First-principles data

- Sn7Rh12Sr2 (P-6): DFT-PBEsol net moment 0.00 μB per atom
- V2TiO7 (Pa-3): DFT-PBEsol net moment 0.00 μB per atom
- CaSi7N10 (Pc): r2SCAN+rVV10 net moment 0.00 μB per atom
- Si2Se (Cmcm): B3LYP net moment 0.00 μB per atom
- Al3Au8La3 (C2/m): DFT-r2SCAN net moment 0.00 μB per atom
- MgCa2BaSi2O8 (P-3): DFT-HSE06 net moment 0.00 μB per atom
- Cr4FeMgO8 (F-43m): r2SCAN+U (remark: the magnetic order is undecided) net moment 0.14 μB per atom
- Hf4C3O (R-3m): DFT-r2SCAN net moment 0.00 μB per atom
- PbBaGeO5 (C2/c): DFT-r2SCAN net moment 0.00 μB per atom
- pre-perovskite lead(II) titanate (I4/m): DFT-r2SCAN net moment 0.00 μB per atom
- Al4SnSb2Te (I-42m): r2SCAN+rVV10 net moment 0.00 μB per atom
- Ca3YZn4 (Amm2): DFT-r2SCAN net moment 0.00 μB per atom
- In3AgSb2Te2 (P-4m2): DFT-r2SCAN net moment 0.00 μB per atom
- GaGeBr (Cmcm): HSEsol net moment 0.00 μB per atom
- chalcopyrite copper indium selenide: r2SCAN+rVV10 net moment 0.00 μB per atom
- PaEuS4 (I41/amd): DFT-r2SCAN net moment 0.00 μB per atom
- Sr6CaZrB6O18 (R-3): DFT-HSE06 net moment 0.00 μB per atom
- Mo2B3 (P63/mmc): DFT-r2SCAN net moment 0.00 μB per atom
- Sc6Bi5Te (P-62m): DFT-r2SCAN net moment 0.00 μB per atom
- L12 Rh3Ta (Pm-3m): revTPSS net moment 0.00 μB per atom
- ZrSnTe (I4/mmm): r2SCAN+rVV10 net moment 0.00 μB per atom
- InNiTm4 (F-43m): DFT-r2SCAN (remark: 4f moments left out) net moment 0.00 μB per atom
- warwickite MgGaO4B: r2SCAN+rVV10 net moment 0.00 μB per atom
- Ta3B2 (P4/mbm): r2SCAN+rVV10 net moment 0.00 μB per atom